Relaxed structures from a DFT study of Al on Ga's site next to interstitial O in InGaZnO4 (P2/m)

They can include metastable forms and reference structures, such as a clean host or a free molecule. Learned potentials proposed many of the starting structures, and made any amorphous part.

A periodic cell (AlGa23In24O97Zn24, charge -2), relaxed in HSE06:
169
Lattice="-6.6269 -7.6318 8.5523 -6.6422 7.5823 -8.6074 -3.3892 -9.5682 -8.6349" pbc="T T T"
O -9.971 -1.94 -14.942
Ga -8.364 -2.886 -14.713
O -13.339 -5.798 -12.824
O -8.364 -2.901 -12.774
O -9.99 -0.081 -12.808
O -10.001 -5.754 -12.679
O -6.724 -5.682 -12.744
O -11.648 -2.915 -12.68
O -8.274 2.821 -12.691
In -11.682 -4.838 -11.683
In -8.32 0.904 -11.691
In -8.366 -4.809 -11.632
In -10.019 -1.967 -11.647
In -6.689 -1.952 -11.62
O -11.71 -6.768 -10.712
O -8.381 -1.006 -10.66
O -8.367 -6.742 -10.574
O -6.71 -3.864 -10.642
O -10.021 -3.875 -10.549
Ga -14.996 -6.775 -8.663
Zn -5.062 -6.756 -8.697
Zn -11.666 -6.74 -8.722
Zn -6.702 -3.871 -8.662
Zn -8.362 -1.01 -8.671
Ga -13.356 -9.617 -8.645
Ga -8.38 -6.753 -8.62
Ga -10.018 -3.897 -8.596
Ga -6.725 1.864 -8.596
Ga -5.028 -1.003 -8.52
O -13.385 -7.735 -8.441
O -6.77 -7.731 -8.435
O -8.416 -4.877 -8.448
O -10.081 -2.019 -8.417
O -6.737 3.749 -8.407
O -9.975 -7.663 -8.345
O -11.627 -4.804 -8.319
O -5.006 -4.836 -8.276
O -6.674 -1.942 -8.302
O -8.314 0.932 -8.277
O -13.382 -9.624 -6.487
O -15.029 -6.768 -6.493
O -8.392 -6.761 -6.466
O -3.379 -3.845 -6.482
O -6.747 -9.587 -6.397
O -9.94 -9.545 -6.368
O -11.582 -6.714 -6.354
O -10.009 -3.924 -6.445
O -13.195 -3.826 -6.353
O -11.677 -1.1 -6.421
O -5.139 -1.058 -6.435
O -6.729 1.856 -6.41
O -8.355 4.701 -6.422
O -4.976 -6.692 -6.317
O -6.645 -3.851 -6.325
O -8.3 -0.964 -6.338
O -9.945 1.896 -6.31
O -4.948 4.818 -6.319
Ga -8.331 -10.535 -6.158
Ga -4.976 -4.775 -6.173
Zn -11.656 -10.512 -6.075
Zn -5.049 -10.516 -6.073
Zn -13.317 -7.683 -6.096
Ga -9.973 -7.677 -6.071
Ga -3.358 -7.646 -6.15
Ga -11.62 -4.835 -6.132
Ga -6.701 -1.961 -6.145
Ga -8.321 0.925 -6.138
Zn -4.936 0.917 -6.143
Zn -6.703 -7.666 -5.99
Zn -8.33 -4.86 -5.963
Zn -9.975 -1.98 -6.028
Zn -6.651 3.779 -6.032
O -4.942 -4.764 -4.261
O -9.996 -13.433 -4.165
O -8.363 -10.559 -4.221
O -9.981 -7.693 -4.163
O -11.617 -4.848 -4.207
O -13.066 -2.098 -4.194
O -6.681 -1.941 -4.198
O -8.317 0.899 -4.189
O -11.648 -10.516 -4.094
O -13.288 -7.683 -4.114
O -3.349 -1.919 -4.134
O -11.615 0.898 -4.116
O -4.981 0.944 -4.097
O -6.688 -7.611 -4.001
O -8.281 -4.854 -3.985
O -9.906 -1.978 -4.047
In -11.668 -12.454 -3.128
In -8.356 -12.454 -3.132
In -10.013 -9.594 -3.054
In -6.695 -9.572 -3.1
In -11.634 -6.746 -3.082
In -4.96 -6.683 -3.136
In -13.247 -3.898 -3.061
In -6.605 -3.812 -3.126
In -3.318 -3.81 -3.114
In -11.586 -1.03 -3.061
In -4.964 -0.96 -3.113
In -9.963 1.853 -3.113
In -6.639 1.873 -3.088
In -3.339 1.902 -3.088
In -9.955 -3.889 -3.018
In -8.291 -1.001 -3.045
In -8.262 -6.679 -2.743
O -11.698 -14.37 -2.125
O -6.711 -11.492 -2.081
O -8.361 -8.752 -2.073
O -3.319 -5.731 -2.096
O -4.972 -2.849 -2.089
O -6.646 -0.041 -2.072
O -8.353 -14.364 -2.001
O -10.007 -11.581 -2.021
O -11.674 -8.626 -1.961
O -13.33 -5.778 -1.989
O -10.103 -5.765 -2.038
O -6.335 -5.572 -2.01
O -11.606 -2.939 -2.028
O -1.659 -2.839 -1.986
O -9.954 -0.031 -1.959
O -3.3 -0.022 -1.992
O -5.031 -8.604 -1.932
O -8.266 -2.9 -1.932
O -8.094 -6.562 -0.529
Ga -10.025 -11.563 -0.063
Zn -6.691 -11.422 -0.09
Zn -8.406 -8.546 -0.081
Ga -6.575 -5.705 -0.078
Zn -3.34 -5.728 -0.12
Zn -11.591 -2.932 -0.059
Zn -4.968 -2.856 -0.114
Zn -6.631 -0.022 -0.081
Ga -3.329 -0.021 -0.083
O -10.137 -9.747 0.03
Ga -5.059 -8.626 0.012
Zn -9.925 -5.903 0.026
Ga -8.313 -2.91 -0.001
Ga -1.686 -2.856 -0.046
O -8.381 -12.487 0.145
O -9.959 -15.282 0.238
O -11.807 -6.745 0.162
O -5.009 -6.742 0.244
O -6.664 -3.831 0.244
O -8.354 -1.012 0.178
O -1.733 -0.985 0.225
O -9.886 -3.858 0.304
O -3.269 -3.792 0.286
O -11.572 -0.955 0.263
O -4.909 -0.929 0.317
O -6.686 -9.49 0.403
O -9.554 -7.613 1.23
O -6.853 -5.876 2
O -8.33 -2.861 2.164
O -4.917 -2.852 2.269
Zn -9.887 -9.433 2.356
O -9.947 -5.537 2.42
Zn -8.31 -12.382 2.492
Al -6.529 -9.612 2.526
Ga -8.439 -6.814 2.493
Zn -5.063 -6.714 2.496
Zn -6.664 -3.903 2.482
Ga -3.305 -3.81 2.464
Ga -9.944 -3.738 2.487
O -7.996 -8.716 2.76
O -8.323 -6.645 4.404
In -8.236 -8.644 5.247
In -6.64 -5.75 5.517
O -6.677 -7.689 6.456
Zn -6.639 -7.653 8.441

A periodic cell (AlGa23In24O97Zn24, charge -1, net moment 1 μB), relaxed in HSE06:
169
Lattice="-6.6269 -7.6318 8.5523 -6.6422 7.5823 -8.6074 -3.3892 -9.5682 -8.6349" pbc="T T T"
O -9.969 -1.938 -14.94
Ga -8.358 -2.894 -14.728
O -13.34 -5.797 -12.83
O -6.726 -5.737 -12.781
O -8.366 -2.905 -12.79
O -10.003 -0.073 -12.799
O -10.006 -5.764 -12.697
O -11.653 -2.915 -12.685
O -8.281 2.818 -12.655
In -11.682 -4.839 -11.689
In -8.366 -4.813 -11.675
In -10.022 -1.968 -11.656
In -8.328 0.898 -11.669
In -6.697 -1.953 -11.649
O -11.708 -6.768 -10.719
O -6.716 -3.876 -10.673
O -8.38 -1.013 -10.671
O -8.384 -6.726 -10.566
O -10.016 -3.884 -10.57
Zn -11.666 -6.742 -8.732
Zn -5.058 -6.732 -8.667
Zn -6.704 -3.878 -8.691
Zn -8.365 -1.013 -8.684
Ga -13.354 -9.601 -8.639
Ga -8.382 -6.745 -8.607
Ga -10.015 -3.898 -8.621
Ga -5.066 -1.024 -8.577
Ga -6.672 1.843 -8.566
O -6.771 -7.722 -8.453
O -13.389 -7.719 -8.434
O -8.412 -4.868 -8.435
O -10.07 -2.026 -8.449
O -6.72 3.735 -8.397
O -9.977 -7.659 -8.334
O -11.616 -4.81 -8.326
O -5.002 -4.802 -8.263
O -6.68 -1.952 -8.323
O -8.284 0.926 -8.273
O -13.38 -9.62 -6.492
O -15.036 -6.763 -6.487
O -8.385 -6.761 -6.47
O -3.387 -3.841 -6.453
O -11.58 -1.058 -6.468
O -5.159 -1.033 -6.455
O -6.746 -9.587 -6.435
O -9.938 -9.546 -6.362
O -13.215 -3.892 -6.377
O -10.016 -3.92 -6.442
O -6.694 1.841 -6.428
O -8.35 4.696 -6.431
O -11.579 -6.722 -6.343
O -4.98 -6.685 -6.324
O -6.64 -3.839 -6.312
O -8.283 -0.965 -6.341
O -9.936 1.89 -6.324
O -4.932 4.799 -6.318
Ga -8.334 -10.536 -6.16
Ga -4.99 -4.78 -6.156
Zn -11.658 -10.512 -6.087
Zn -5.044 -10.517 -6.073
Zn -13.322 -7.679 -6.102
Ga -9.968 -7.679 -6.086
Ga -3.361 -7.645 -6.136
Ga -11.609 -4.853 -6.136
Ga -6.703 -1.959 -6.132
Zn -3.41 -1.902 -6.073
Ga -8.308 0.922 -6.145
Zn -4.919 0.918 -6.095
Zn -6.701 -7.666 -5.988
Zn -8.329 -4.853 -5.984
Zn -9.932 -1.99 -6.026
Zn -6.643 3.777 -6.046
O -9.992 -13.416 -4.154
O -8.353 -10.549 -4.224
O -9.971 -7.685 -4.168
O -11.631 -4.835 -4.209
O -4.952 -4.771 -4.231
O -6.662 -1.935 -4.188
O -8.307 0.905 -4.2
O -11.649 -10.512 -4.106
O -13.3 -7.673 -4.12
O -13.093 -2.1 -4.131
O -3.317 -1.918 -4.096
O -11.624 0.907 -4.105
O -4.948 0.952 -4.086
O -6.687 -7.621 -4.01
O -8.287 -4.84 -4.006
O -9.91 -1.956 -4.048
In -11.673 -12.45 -3.15
In -8.353 -12.443 -3.127
In -10.011 -9.589 -3.072
In -6.692 -9.571 -3.093
In -11.637 -6.739 -3.115
In -4.982 -6.687 -3.106
In -9.959 -3.868 -3.052
In -6.619 -3.824 -3.112
In -3.317 -3.823 -3.066
In -4.965 -0.961 -3.08
In -9.963 1.859 -3.113
In -6.637 1.876 -3.093
In -13.252 -3.906 -3.017
In -11.587 -1.015 -3.042
In -8.287 -0.992 -3.046
In -3.344 1.913 -2.987
In -8.288 -6.686 -2.778
O -11.691 -14.331 -2.094
O -6.709 -11.49 -2.079
O -8.36 -8.729 -2.074
O -10.094 -5.745 -2.07
O -3.341 -5.747 -2.065
O -4.983 -2.866 -2.078
O -6.641 -0.03 -2.073
O -8.348 -14.349 -1.994
O -10.011 -11.554 -2.028
O -11.688 -8.616 -1.985
O -13.302 -5.8 -1.958
O -6.456 -5.634 -1.992
O -11.598 -2.933 -2.025
O -9.95 -0.022 -1.954
O -3.297 -0.034 -1.957
O -5.032 -8.601 -1.929
O -8.265 -2.89 -1.937
O -1.663 -2.844 -1.95
O -8.216 -6.595 -0.372
Ga -10.03 -11.533 -0.084
Zn -6.689 -11.444 -0.089
Zn -8.41 -8.577 -0.082
Zn -3.343 -5.739 -0.083
Zn -11.61 -2.898 -0.062
Zn -4.976 -2.873 -0.097
Zn -6.625 -0.013 -0.079
Ga -8.361 -14.342 -0.048
O -10.14 -9.702 0.014
Ga -5.041 -8.614 0.012
Zn -9.951 -5.754 -0.044
Ga -6.649 -5.729 -0.043
Ga -8.302 -2.883 -0.007
Ga -1.682 -2.867 -0.011
Ga -3.328 -0.026 -0.025
O -8.403 -12.468 0.148
O -9.961 -15.269 0.248
O -11.688 -6.757 0.197
O -5.056 -6.723 0.244
O -6.682 -3.851 0.237
O -8.348 -0.995 0.179
O -1.723 -0.99 0.235
O -9.895 -3.792 0.297
O -3.273 -3.798 0.299
O -11.574 -0.939 0.273
O -4.92 -0.941 0.316
O -6.677 -9.493 0.388
O -9.271 -7.924 1.637
O -6.883 -5.857 2.066
O -8.326 -2.865 2.163
O -9.834 -5.608 2.256
O -4.918 -2.853 2.267
Zn -8.328 -12.403 2.525
Ga -6.467 -9.625 2.504
Zn -5.072 -6.689 2.51
Zn -6.657 -3.886 2.492
Ga -9.927 -3.776 2.461
Ga -3.305 -3.813 2.464
Al -8.384 -6.703 2.632
O -7.813 -8.474 2.92
O -8.361 -6.563 4.44
In -8.244 -8.608 5.341
In -6.638 -5.721 5.543
O -6.677 -7.66 6.478
Zn -6.645 -7.636 8.47

A periodic cell (AlGa23In24O97Zn24, charge +2), relaxed in HSE06:
169
Lattice="-6.6269 -7.6318 8.5523 -6.6422 7.5823 -8.6074 -3.3892 -9.5682 -8.6349" pbc="T T T"
O -10.044 -1.988 -15.047
Ga -8.393 -2.924 -14.741
O -9.315 0.758 -13.139
O -13.332 -5.827 -12.858
O -6.706 -5.774 -12.793
O -8.405 -2.91 -12.803
O -10.027 -5.807 -12.688
O -11.654 -2.93 -12.66
O -8.208 2.855 -12.592
In -11.694 -4.867 -11.682
In -8.362 -4.841 -11.707
In -6.691 -1.951 -11.667
In -10.018 -2.064 -11.575
In -8.122 1.007 -11.188
O -11.742 -6.768 -10.65
O -6.731 -3.871 -10.682
O -8.401 -1.042 -10.707
O -8.358 -6.727 -10.561
O -10.022 -3.944 -10.541
O -8.214 0.966 -8.762
Zn -11.711 -6.736 -8.664
Zn -5.107 -6.696 -8.738
Zn -6.695 -3.857 -8.695
Zn -8.33 -1.01 -8.662
Ga -13.381 -9.582 -8.599
Ga -8.385 -6.736 -8.617
Ga -10.012 -3.893 -8.59
Ga -11.659 -1.032 -8.614
Ga -5.017 -1.007 -8.582
O -10.046 -2.004 -8.473
Ga -6.611 1.891 -8.541
O -6.782 -7.726 -8.447
O -8.398 -4.859 -8.408
O -13.51 -7.668 -8.277
O -9.995 -7.648 -8.316
O -11.624 -4.804 -8.283
O -4.983 -4.785 -8.294
O -6.626 -1.926 -8.295
O -6.7 3.771 -8.349
O -6.748 -9.602 -6.456
Al -3.613 -7.812 -6.461
O -8.405 -6.745 -6.465
O -10.021 -3.862 -6.478
O -11.662 -1.039 -6.495
O -6.763 1.805 -6.494
O -13.406 -9.616 -6.443
O -9.963 -9.555 -6.377
O -5.02 -6.726 -6.441
O -3.415 -3.896 -6.408
O -13.243 -3.826 -6.353
O -5.051 -1.019 -6.431
O -8.261 -0.904 -6.416
O -9.849 1.85 -6.408
O -8.356 4.687 -6.445
O -11.621 -6.699 -6.335
O -6.61 -3.816 -6.338
O -4.935 4.767 -6.282
Ga -8.346 -10.528 -6.182
Ga -9.993 -7.675 -6.16
Ga -11.619 -4.796 -6.16
Zn -11.675 -10.545 -6.079
Zn -8.326 -4.805 -6.075
Ga -5.022 -4.826 -6.147
Ga -6.65 -1.933 -6.146
Zn -3.347 -1.931 -6.058
Zn -4.992 0.922 -6.054
Zn -5.089 -10.562 -6.038
Zn -13.261 -7.738 -5.96
Zn -6.738 -7.681 -6.047
Zn -9.961 -1.938 -6.048
Ga -8.293 0.909 -5.973
Zn -6.652 3.773 -6.044
O -15.375 -6.96 -5.896
O -3.64 -7.847 -4.467
O -8.357 -10.507 -4.228
O -9.977 -7.685 -4.22
O -11.581 -4.778 -4.237
O -5.024 -4.849 -4.21
O -13.261 -1.909 -4.23
O -6.686 -1.917 -4.205
O -10.021 -13.366 -4.148
O -11.639 -10.515 -4.093
O -6.662 -7.647 -4.066
O -8.294 -4.783 -4.093
O -9.913 -1.888 -4.073
O -3.306 -1.926 -4.076
O -11.576 0.927 -4.125
O -8.292 0.909 -4.116
O -4.996 0.949 -4.069
O -13.274 -7.615 -4.008
In -8.359 -12.414 -3.209
In -11.673 -12.441 -3.109
In -10 -9.581 -3.066
In -6.697 -9.577 -3.074
In -11.569 -6.698 -3.117
In -8.333 -6.706 -3.086
In -13.22 -3.791 -3.118
In -9.948 -3.83 -3.083
In -6.66 -3.828 -3.107
In -3.322 -3.846 -3.101
In -11.603 -0.961 -3.091
In -4.991 -0.982 -3.095
In -9.953 1.869 -3.096
In -3.333 1.882 -3.069
In -5.104 -6.673 -2.983
In -8.301 -0.988 -2.981
In -1.677 -0.969 -3.049
In -6.627 1.881 -2.983
O -11.68 -14.379 -2.138
O -8.377 -14.328 -2.087
O -6.743 -11.52 -2.085
O -8.353 -8.629 -2.079
O -9.961 -5.752 -2.086
O -3.397 -5.783 -2.12
O -11.604 -2.855 -2.088
O -5.006 -2.914 -2.105
O -9.969 -11.518 -1.965
O -11.638 -8.619 -1.964
O -5.004 -8.596 -1.971
O -6.642 -0.051 -2.034
O -3.337 -0.02 -1.962
O -6.7 -5.715 -1.932
O -13.048 -5.625 -1.94
O -8.295 -2.887 -1.935
O -1.66 -2.867 -1.931
O -9.973 0.027 -1.904
Ga -8.368 -14.325 -0.264
Zn -6.686 -11.484 -0.099
Zn -8.325 -8.619 -0.094
Zn -9.965 -5.751 -0.106
Zn -3.341 -5.736 -0.076
Zn -11.613 -2.897 -0.106
Zn -4.994 -2.883 -0.123
Ga -10.003 -11.513 -0.028
Ga -6.681 -5.739 0.009
Ga -8.329 -2.884 0.01
Ga -1.687 -2.874 0
Zn -6.645 -0.027 -0.047
Ga -3.352 -0.031 -0.022
O -10.036 -9.636 0.181
O -11.656 -6.757 0.213
O -5.06 -6.723 0.161
O -6.707 -3.855 0.214
O -8.385 -0.991 0.201
O -1.747 -0.993 0.177
O -9.897 -15.235 0.313
O -8.4 -12.556 0.306
O -6.614 -9.546 0.27
O -8.27 -6.678 0.304
O -9.923 -3.818 0.296
O -3.292 -3.804 0.303
O -11.571 -0.96 0.315
O -4.936 -0.96 0.317
O -6.682 -5.771 2.147
O -8.353 -2.896 2.142
O -8.248 -8.579 2.225
O -9.905 -5.708 2.257
O -4.906 -2.843 2.295
Ga -6.628 -9.52 2.438
Ga -8.298 -6.692 2.419
Ga -9.944 -3.831 2.448
Ga -3.302 -3.824 2.433
Zn -4.97 -6.686 2.499
Zn -6.639 -3.818 2.496
Zn -8.319 -12.282 2.605
O -8.314 -6.707 4.365
In -6.661 -5.736 5.406
O -6.652 -7.607 6.496
Zn -6.64 -7.702 8.446

A periodic cell (AlGa23In24O97Zn24, charge +1, net moment 1 μB), relaxed in HSE06:
169
Lattice="-6.6269 -7.6318 8.5523 -6.6422 7.5823 -8.6074 -3.3892 -9.5682 -8.6349" pbc="T T T"
O -10.042 -1.99 -15.048
Ga -8.391 -2.925 -14.742
O -9.322 0.76 -13.139
O -13.33 -5.828 -12.861
O -6.704 -5.776 -12.795
O -8.403 -2.911 -12.805
O -10.024 -5.808 -12.69
O -11.652 -2.931 -12.662
O -8.205 2.852 -12.596
In -11.692 -4.869 -11.683
In -8.359 -4.842 -11.708
In -6.69 -1.951 -11.672
In -10.017 -2.065 -11.574
In -8.119 1.007 -11.19
O -6.729 -3.871 -10.683
O -8.399 -1.042 -10.707
O -11.74 -6.769 -10.649
O -8.355 -6.727 -10.561
O -10.02 -3.946 -10.54
O -8.212 0.965 -8.762
Zn -11.711 -6.737 -8.664
Zn -5.104 -6.698 -8.739
Zn -6.692 -3.858 -8.697
Zn -8.328 -1.01 -8.662
Ga -13.378 -9.582 -8.598
Ga -8.382 -6.737 -8.618
Ga -10.01 -3.894 -8.591
Ga -11.657 -1.034 -8.614
Ga -5.016 -1.007 -8.584
O -10.043 -2.004 -8.473
Ga -6.609 1.891 -8.542
O -6.78 -7.726 -8.447
O -8.395 -4.859 -8.407
O -13.509 -7.668 -8.272
O -9.993 -7.648 -8.316
O -11.622 -4.805 -8.283
O -4.982 -4.786 -8.293
O -6.624 -1.927 -8.296
O -6.698 3.77 -8.35
O -6.745 -9.603 -6.459
Al -3.613 -7.814 -6.461
O -8.402 -6.746 -6.466
O -10.019 -3.862 -6.479
O -11.659 -1.039 -6.497
O -6.76 1.804 -6.496
O -13.404 -9.618 -6.443
O -9.96 -9.556 -6.38
O -5.018 -6.726 -6.44
O -3.413 -3.897 -6.407
O -13.24 -3.826 -6.353
O -5.049 -1.02 -6.432
O -8.259 -0.906 -6.418
O -9.846 1.849 -6.413
O -8.353 4.686 -6.447
O -11.616 -6.699 -6.335
O -6.608 -3.817 -6.339
O -4.933 4.765 -6.284
Ga -8.344 -10.53 -6.184
Ga -9.991 -7.676 -6.162
Ga -11.617 -4.797 -6.161
Zn -11.673 -10.546 -6.081
Zn -8.324 -4.806 -6.077
Ga -5.021 -4.827 -6.147
Ga -6.648 -1.934 -6.147
Zn -3.345 -1.932 -6.059
Zn -4.99 0.921 -6.054
Zn -5.086 -10.564 -6.039
Zn -13.262 -7.735 -5.967
Zn -6.735 -7.682 -6.048
Zn -9.959 -1.938 -6.049
Ga -8.291 0.907 -5.974
Zn -6.65 3.771 -6.044
O -15.377 -6.96 -5.896
O -3.641 -7.851 -4.468
O -10.019 -13.367 -4.151
O -8.354 -10.508 -4.23
O -9.975 -7.686 -4.222
O -5.022 -4.851 -4.211
O -11.579 -4.778 -4.237
O -13.259 -1.91 -4.232
O -6.684 -1.918 -4.207
O -11.636 -10.516 -4.096
O -6.66 -7.649 -4.068
O -8.292 -4.785 -4.094
O -9.91 -1.89 -4.075
O -3.304 -1.927 -4.077
O -11.574 0.926 -4.127
O -8.289 0.907 -4.118
O -4.994 0.948 -4.071
O -13.274 -7.614 -4.012
In -8.357 -12.415 -3.209
In -11.672 -12.442 -3.111
In -9.999 -9.582 -3.067
In -6.695 -9.579 -3.074
In -11.568 -6.699 -3.121
In -8.332 -6.707 -3.088
In -13.218 -3.792 -3.12
In -9.946 -3.831 -3.084
In -6.659 -3.829 -3.108
In -3.32 -3.849 -3.104
In -11.6 -0.962 -3.091
In -4.989 -0.984 -3.095
In -9.951 1.868 -3.096
In -3.331 1.881 -3.07
In -5.105 -6.674 -2.981
In -8.3 -0.989 -2.981
In -1.675 -0.97 -3.049
In -6.625 1.879 -2.983
O -11.679 -14.379 -2.139
O -8.377 -14.329 -2.086
O -6.742 -11.521 -2.085
O -8.353 -8.63 -2.078
O -9.96 -5.753 -2.086
O -3.395 -5.785 -2.121
O -11.603 -2.856 -2.088
O -5.004 -2.916 -2.105
O -9.968 -11.518 -1.965
O -11.639 -8.618 -1.966
O -5.004 -8.598 -1.97
O -6.64 -0.052 -2.034
O -3.336 -0.021 -1.961
O -6.701 -5.716 -1.932
O -13.045 -5.625 -1.941
O -8.294 -2.889 -1.935
O -1.658 -2.869 -1.933
O -9.972 0.026 -1.904
Ga -8.367 -14.325 -0.263
Zn -13.281 -0.119 -0.162
Zn -6.686 -11.486 -0.099
Zn -8.324 -8.621 -0.095
Zn -9.964 -5.752 -0.107
Zn -3.339 -5.738 -0.077
Zn -11.611 -2.897 -0.106
Zn -4.992 -2.884 -0.123
Ga -10.001 -11.513 -0.028
Ga -6.679 -5.74 0.01
Ga -8.327 -2.885 0.01
Ga -1.684 -2.876 -0.001
Zn -6.644 -0.028 -0.047
Ga -3.349 -0.031 -0.022
O -10.036 -9.636 0.181
O -11.654 -6.758 0.213
O -5.059 -6.724 0.159
O -6.705 -3.856 0.214
O -8.383 -0.993 0.201
O -1.744 -0.995 0.175
O -9.897 -15.236 0.313
O -8.399 -12.556 0.309
O -6.613 -9.547 0.27
O -8.269 -6.68 0.303
O -9.922 -3.819 0.295
O -3.29 -3.805 0.3
O -11.57 -0.961 0.315
O -4.934 -0.961 0.316
O -6.68 -5.773 2.144
O -8.35 -2.898 2.14
O -8.247 -8.58 2.223
O -9.904 -5.709 2.254
O -4.904 -2.845 2.291
Ga -6.627 -9.521 2.437
Ga -8.297 -6.694 2.418
Ga -9.943 -3.832 2.447
Ga -3.3 -3.826 2.431
Zn -4.966 -6.687 2.498
Zn -6.636 -3.819 2.494
Zn -8.315 -12.288 2.599
O -8.312 -6.708 4.362
In -6.658 -5.737 5.405
O -6.651 -7.608 6.495

A periodic cell (AlGa23In24O97Zn24, charge +2), relaxed in HSE06:
169
Lattice="-6.6269 -7.6318 8.5523 -6.6422 7.5823 -8.6074 -3.3892 -9.5682 -8.6349" pbc="T T T"
O -9.956 -1.941 -14.925
O -13.358 -5.796 -12.82
O -6.722 -5.782 -12.82
O -8.328 -2.955 -12.822
O -10.011 -0.073 -12.789
O -10.005 -5.763 -12.655
O -11.617 -2.899 -12.652
O -8.269 2.856 -12.675
In -9.936 -2.007 -11.772
In -11.686 -4.83 -11.669
In -6.702 -1.964 -11.67
In -8.322 0.91 -11.684
In -8.356 -4.843 -11.648
O -11.712 -6.739 -10.679
O -6.726 -3.885 -10.662
O -8.381 -1.02 -10.689
O -8.331 -6.755 -10.548
O -10 -3.832 -10.543
Zn -13.304 -3.968 -8.838
Zn -11.672 -6.732 -8.695
Zn -5.056 -6.732 -8.708
Zn -6.689 -3.867 -8.679
Zn -8.274 -0.987 -8.709
Zn -9.937 1.883 -8.721
Ga -13.347 -9.609 -8.622
Ga -8.364 -6.742 -8.607
Ga -9.986 -3.854 -8.607
Ga -5.039 -0.994 -8.6
Ga -6.674 1.858 -8.574
O -13.395 -7.721 -8.43
O -8.401 -4.86 -8.417
O -6.721 3.741 -8.414
O -6.753 -7.768 -8.339
O -9.968 -7.648 -8.323
O -11.604 -4.765 -8.347
O -4.993 -4.809 -8.276
O -9.972 -1.959 -8.302
O -6.618 -1.929 -8.287
Al -11.386 -0.892 -8.293
O -8.272 0.932 -8.298
O -13.378 -9.621 -6.506
O -15.028 -6.742 -6.482
O -8.388 -6.749 -6.459
O -10.028 -3.895 -6.456
O -3.388 -3.868 -6.476
O -13.241 -3.726 -6.522
O -11.736 -1.086 -6.515
O -9.991 -9.545 -6.416
O -11.613 -6.661 -6.39
O -5.03 -1.02 -6.432
O -6.694 1.858 -6.438
O -8.337 4.699 -6.424
O -4.973 -6.666 -6.278
O -6.619 -3.812 -6.346
O -8.234 -0.943 -6.299
O -9.885 1.89 -6.293
O -4.921 4.756 -6.334
Ga -14.966 -10.56 -6.212
Ga -8.408 -10.561 -6.215
Ga -10.003 -7.66 -6.175
Ga -11.644 -4.783 -6.179
Ga -5.003 -4.776 -6.167
Zn -11.682 -10.552 -6.102
Zn -5.034 -10.515 -6.085
Zn -13.32 -7.68 -6.111
Zn -6.686 -7.662 -6.083
Ga -3.355 -7.631 -6.146
Zn -8.318 -4.82 -6.051
Ga -6.635 -1.935 -6.131
Zn -3.318 -1.936 -6.086
Ga -8.277 0.929 -6.096
Zn -4.986 0.925 -6.07
O -6.804 -9.637 -5.994
Zn -9.902 -1.984 -6.01
Zn -6.633 3.781 -6.003
O -8.599 -10.676 -4.264
O -10.016 -7.677 -4.246
O -11.68 -4.782 -4.241
O -4.99 -4.718 -4.218
O -6.661 -1.946 -4.187
O -8.291 0.92 -4.155
O -10.033 -13.441 -4.112
O -11.697 -10.552 -4.122
O -13.298 -7.672 -4.127
O -8.282 -4.81 -4.064
O -13.268 -1.967 -4.114
O -9.962 -1.926 -4.059
O -3.275 -1.897 -4.102
O -11.602 0.873 -4.064
O -4.986 0.948 -4.082
O -6.607 -7.639 -4.033
In -6.887 -9.695 -3.567
In -4.979 -6.593 -3.188
In -11.696 -12.472 -3.121
In -8.415 -12.496 -3.075
In -10.096 -9.604 -3.099
In -11.648 -6.721 -3.139
In -8.326 -6.731 -3.075
In -9.97 -3.864 -3.093
In -3.318 -3.793 -3.073
In -5.002 -0.982 -3.134
In -9.951 1.868 -3.072
In -3.326 1.887 -3.137
In -13.285 -3.886 -2.995
In -6.654 -3.831 -3.043
In -11.594 -0.996 -2.972
In -8.295 -0.985 -3.047
In -1.673 -0.964 -3.021
In -6.636 1.879 -3.021
O -6.773 -11.461 -2.182
O -8.443 -8.687 -2.181
O -11.73 -14.411 -2.13
O -10.01 -5.786 -2.109
O -3.353 -5.722 -2.098
O -11.623 -2.935 -2.055
O -4.989 -2.862 -2.065
O -8.373 -14.378 -1.974
O -10.062 -11.525 -1.968
O -11.691 -8.617 -1.985
O -13.29 -5.793 -1.976
O -6.596 -5.762 -1.954
O -8.31 -2.899 -1.959
O -6.633 -0.051 -2.047
O -3.336 -0.009 -2.002
O -1.682 -2.838 -1.896
O -9.94 -0.025 -1.932
O -4.7 -8.461 -1.68
O -6.071 -8.78 -1.618
O -6.285 -9.314 -0.309
Zn -8.435 -8.555 -0.217
Zn -9.975 -5.753 -0.125
Zn -11.617 -2.914 -0.065
Zn -4.976 -2.878 -0.075
Zn -6.638 -0.023 -0.063
Ga -3.335 -0.012 -0.145
Ga -8.365 -14.349 -0.032
Ga -10.022 -11.508 -0.044
Ga -6.619 -5.758 -0.015
Ga -8.309 -2.907 -0.014
Zn -0.014 0.01 -0.01
O -8.379 -12.455 0.13
O -10.049 -9.608 0.145
Ga -1.686 -2.863 0.054
O -11.685 -6.748 0.175
O -8.242 -6.68 0.239
O -6.692 -3.877 0.162
O -8.351 -1.028 0.179
O -9.976 -15.252 0.289
O -4.975 -6.711 0.283
O -9.904 -3.837 0.293
O -3.273 -3.796 0.324
O -11.573 -0.962 0.283
O -1.778 -0.953 0.29
O -4.866 -0.908 0.374
O -8.149 -8.625 2.088
O -6.679 -5.781 2.116
O -8.329 -2.92 2.136
O -9.873 -5.741 2.234
O -4.928 -2.873 2.227
Ga -8.266 -6.714 2.402
Ga -9.927 -3.848 2.422
Zn -8.304 -12.387 2.499
Zn -6.639 -3.842 2.541
Ga -3.301 -3.811 2.486
Zn -4.971 -6.628 2.589
Ga -6.641 -9.546 2.67
O -8.28 -6.753 4.341
In -6.647 -5.765 5.524
O -6.676 -7.653 6.559
